LiNb3O8 (Cmcm) / HSE06 / clamped-ion dielectric permittivity ε(∞): 3.64 / index of refraction: 1.91 / birefringence δ: 0.208 / normal-incidence reflectance below the band gap: 0.098 / electronic polarizability volume: 19.4 Å³ per formula unit
CoAl3O6 (R3) / r²SCAN+U / clamped-ion dielectric permittivity ε(∞): 4.02 / phonon contribution to the static permittivity: 5.59 / index of refraction: 2.01 / birefringence δ: 0.007 / normal-incidence reflectance below the band gap: 0.112 / electronic polarizability volume: 10.2 Å³ per formula unit
PbCN2 (Pnma) / HSE06 / clamped-ion dielectric permittivity ε(∞): 5.52 / index of refraction: 2.35 / birefringence δ: 0.640 / normal-incidence reflectance below the band gap: 0.162 / electronic polarizability volume: 8.91 Å³ per formula unit
Sr2HfO4 (I41/acd) / r²SCAN (remark: has imaginary modes) / clamped-ion dielectric permittivity ε(∞): 3.79 / index of refraction: 1.95 / birefringence δ: 0.016 / normal-incidence reflectance below the band gap: 0.103 / electronic polarizability volume: 12.2 Å³ per formula unit / highest infrared-active longitudinal optical mode frequency: 701 cm^-1